First-principles data

Task: estimate the r²SCAN result for LiTlGeF6 (space group P312).
Answer: nearest-neighbour Ge–F distance 1.81 Å, nearest-neighbour Li–F distance 2.03 Å and nearest-neighbour Tl–F distance 2.78 Å

Q: What does r2SCAN+rVV10 give for C16H16F3NO4 (space group P-1)?
A: The nearest-neighbour C–H distance is 1.08 Å, the nearest-neighbour C–O distance is 1.21 Å, the nearest-neighbour C–F distance is 1.34 Å, the nearest-neighbour C–N distance is 1.37 Å and the shortest C–C distance is 1.38 Å.

Q: What does r²SCAN give for EuMgRh (space group P-62m)?
A: The nearest-neighbour Mg–Rh distance is 2.76 Å and the nearest-neighbour Eu–Rh distance is 3.04 Å.

Task: estimate the r²SCAN result for B2 Mn3 Rh5 (space group P4/mbm, #127).
Answer: nearest-neighbour Rh–B distance 2.12 Å, nearest-neighbour Mn–Rh distance 2.58 Å and nearest-neighbour Mn–B distance 2.59 Å

Q: What does r²SCAN give for Mg6CuIn (space group I4/mmm)?
A: The nearest-neighbour Mg–Cu distance is 2.92 Å, the nearest-neighbour Mg–In distance is 2.92 Å and the shortest Mg–Mg distance is 3.13 Å.

Q: What does r²SCAN give for In2 La3 Pd2 Rh1 Sn1 (space group Amm2, #38)?
A: The nearest-neighbour Rh–Sn distance is 2.78 Å, the nearest-neighbour Rh–In distance is 2.84 Å, the nearest-neighbour Pd–Sn distance is 2.93 Å, the nearest-neighbour La–Rh distance is 3.07 Å and the nearest-neighbour La–Pd distance is 3.13 Å.

Task: estimate the r²SCAN result for Hg2PuF4 (space group C2/m).
Answer: nearest-neighbour Pu–F distance 2.10 Å and shortest Hg–Hg distance 3.17 Å

Task: estimate the r2SCAN+rVV10 result for NpSbSe4 (space group C2/m).
Answer: nearest-neighbour Sb–Se distance 2.77 Å and nearest-neighbour Np–Se distance 2.81 Å

Task: estimate the r2SCAN+rVV10 result for Cs1 Ga1 Se3 Sr1 (space group Cmcm, #63).
Answer: nearest-neighbour Ga–Se distance 2.36 Å, nearest-neighbour Sr–Se distance 3.05 Å and nearest-neighbour Cs–Se distance 3.66 Å

Q: What does r²SCAN give for pure-silica zeolite A (SiO2)?
A: The nearest-neighbour Si–O distance is 1.60 Å.

Task: estimate the r2SCAN+rVV10 result for Na6BaBr8 (space group Fm-3m).
Answer: nearest-neighbour Na–Br distance 3.00 Å and nearest-neighbour Ba–Br distance 3.13 Å

Task: estimate the r²SCAN result for As3 C3 Mo2 V4 (space group C2/c, #15).
Answer: nearest-neighbour V–C distance 2.05 Å, nearest-neighbour Mo–C distance 2.12 Å and nearest-neighbour V–As distance 2.55 Å

Task: estimate the r²SCAN result for Be1 F5 Rb3 (space group I4/mcm, #140).
Answer: nearest-neighbour Be–F distance 1.56 Å and nearest-neighbour Rb–F distance 2.74 Å

Task: estimate the r²SCAN result for LiTbSe2 (space group R-3m).
Answer: nearest-neighbour Li–Se distance 2.85 Å and nearest-neighbour Tb–Se distance 2.87 Å

Q: What does r²SCAN give for Fe6 Pt1 Rh5 (space group P2/m, #10)?
A: The nearest-neighbour Fe–Rh distance is 2.58 Å and the nearest-neighbour Fe–Pt distance is 2.61 Å.

Task: estimate the r²SCAN result for Au2 In4 La3 (space group C2/m, #12).
Answer: nearest-neighbour Au–In distance 2.81 Å, nearest-neighbour La–Au distance 3.22 Å and nearest-neighbour La–In distance 3.22 Å